First-principles data

PBEsol on HSE06 geometries run on Si(110) with an overlayer of SiO2, O vacancy (charge 0; 3.4 Å into the amorphous SiO2 from the interface; nearest its centre are Si at 1.4 Å, Si at 1.4 Å and O at 2.4 Å) in a stack (remark: atoms' shifts narrowly missed their lab check; one small model of the interface) finished: defect-induced initial-state O 1s CLS of a single atom at 3.3 Å from the centre of the defect = 0.11 eV, defect-induced initial-state O 1s CLS of a single atom at 3.5 Å from the centre of the defect = 0.01 eV, defect-induced initial-state O 1s CLS of a single atom at 3.6 Å from the centre of the defect = -0.04 eV, defect-induced initial-state Si 2p CLS of a single atom at 3.7 Å from the centre of the defect = -0.03 eV, defect-induced initial-state O 1s CLS of a single atom at 3.8 Å from the centre of the defect = -0.05 eV, defect-induced initial-state Si 2p CLS of a single atom at 3.8 Å from the centre of the defect = 0.08 eV